{"formula": "thermal ALD Rh on Rh(111), pulse sequence [RhCl(CO)2]2 → HCOOH", "case": "doses: 10 Pa for 2 s then 100 Pa for 10 s, with 5 s purges", "xc": "a mean-field microkinetic model on r2SCAN+rVV10//rev-vdW-DF2 (worse than guessing on published processes)", "remark": "this model missed its lab check; the model has no sink for the precursor's carbon, so any that stays limits growth; the slab's lower magnetic state isn't used; unlimited, CVD-like growth from an endless supply of gas", "net Rh gain per ALD cycle at a substrate temperature of 400 °C [atoms/nm²]": 23}